PBE run on niobium disulfide (NbS2), freestanding sheet finished: lowest optical phonon at the zone centre (negative if imaginary) = 206.9 cm⁻¹
optB88-vdW run on ordered Sc0.5In0.5N [R-3m], uniaxial strain ∥ [0001]: -4.5%, transverse dimensions constant finished: lowest optical phonon at the zone centre (negative if imaginary) = 158.2 cm⁻¹
PET-MAD-S 1.6+D3(BJ) (machine-learned potential) run on titanium nitride fluoride (TiNF) [F-43m], lattice parameters set to HfNF values finished: lowest optical phonon at the zone centre (negative if imaginary) = -191.1 cm⁻¹
r2SCAN run on cubic Ag2O [Pn-3m] finished: lowest optical phonon at the zone centre (negative if imaginary) = 44.98 cm⁻¹
PBEsol run on PtFe3 [P4/mmm] finished: lowest optical phonon at the zone centre (negative if imaginary) = 138.3 cm⁻¹
PET-OMat-S (machine-learned potential) run on Ta2W3CN4 [Amm2] finished: lowest optical phonon at the zone centre (negative if imaginary) = 77.11 cm⁻¹
PBEsol run on wurtzite ZnS [P63mc], -3% uniaxial strain along [11-20], other dimensions held finished: lowest optical phonon at the zone centre (negative if imaginary) = 67.58 cm⁻¹, mean electronic relative permittivity = 6.007; vs expt.: unstrained ZnS (cubic, F-43m): electronic permittivity = 5.13
PET-OMAD-S (machine-learned potential) run on In4AlAsSb4 [P4mm] finished: lowest optical phonon at the zone centre (negative if imaginary) = -25.38 cm⁻¹
LDA run on GaAlAsSb [P3m1] finished: lowest optical phonon at the zone centre (negative if imaginary) = 50.79 cm⁻¹
PBE run on AlInO3 [R-3c] finished: lowest optical phonon at the zone centre (negative if imaginary) = -138.6 cm⁻¹
optB88-vdW run on delafossite copper indium oxide [R-3m] finished: lowest optical phonon at the zone centre (negative if imaginary) = 120.1 cm⁻¹
PET-MAD-S 1.6+D3(BJ) (machine-learned potential) run on Y5AlP6 [P-6m2] finished: lowest optical phonon at the zone centre (negative if imaginary) = 43.40 cm⁻¹